Task: estimate the DFT-r2SCAN result for Zn2Ag2SrBa [P-3m1].
Answer: nearest-neighbour Ag–Zn distance 2.69 angstrom, nearest-neighbour Sr–Ag distance 3.37 angstrom and nearest-neighbour Ba–Zn distance 3.57 angstrom